Within rVV10, Pd2SiGeS6 in Cm is found to have a bulk modulus B of 30 GPa.